{"compound": "cubic carbon", "space_group": "Fd-3m", "system": "Cd_C, charge -1, spin 1/2, about C3v symmetry, nucleus: C with 3 C at 1.48 to 1.50 Å and 1 Cd at 1.90 Å, 3.09 Å from the atom with the most spin, mean of 3 alike", "method": "r2SCAN on HSE06 geometries", "remark": "in a test radical the isotropic part was over 25% off the all-electron value", "¹³C Fermi contact term a [MHz]": 5.64, "axial component b of the carbon-13 hyperfine tensor (A∥ = a + 2b) [MHz]": 6.95}
{"compound": "4H-silicon carbide", "space_group": "P63mc", "system": "Cl_C–Be_Si complex, 4H polytype, charge 0, spin 1/2, on the hexagonal site of C and the quasi-cubic site of Si, about C1 symmetry, nucleus: C with 4 Si at 1.83 to 1.90 Å, 1.83 Å from the atom with the most spin, the higher in isotropic coupling's size of 2 such", "method": "r2SCAN on HSE06 geometries", "remark": "in a test radical the isotropic part was over 25% off the all-electron value", "¹³C Fermi contact term a [MHz]": 29.4, "axial component b of the carbon-13 hyperfine tensor (A∥ = a + 2b) [MHz]": 2.19}